DFT results

r²SCAN predicts that Cu at the fcc Al Σ5 (310)[001] symmetric tilt GB (solute on the Al site 3.0 Å away from the interface plane, boundary area of 1.01 nm² per solute atom) (remark: this method missed its lab check) has an E_seg relative to a substitutional site in bulk Al (negative if bound) of -0.01 eV.